Q: What does transition-state theory on PBEsol give for Cr_1 on Rh(110) (remark: the same calculation in r2SCAN+rVV10 missed its lab check on barriers)?
A: The single-path hopping rate in the second most favorable direction at 25 °C is 1.1e-09 s⁻¹, the single-path hopping rate in the second most favorable direction at 100 °C is 2e-05 s⁻¹, the single-path hopping rate in the second most favorable direction at 250 °C is 1.4 s⁻¹ and the single-path hopping rate in the second most favorable direction at 400 °C is 680 s⁻¹.